Calculated properties

Crystal  Symmetry  Case  Theory  Cell volume per atom [Å3/atom]
zincblende gallium antimonide  -  -  DFT (LDA)  27.7
ordered CdS0.5Te0.5  P-4m2, No. 115  under uniaxial strain of +3.6% in the [100] direction  DFT (r2SCAN)  30.3
ZnAu2Sc3  P4/mmm, No. 123  -  MACE-MPA-0 (machine-learned potential)  19.4
PtRuZrSc  F-43m, No. 216  +2% biaxial strain parallel to (001)  DFT-PBEsol  17.1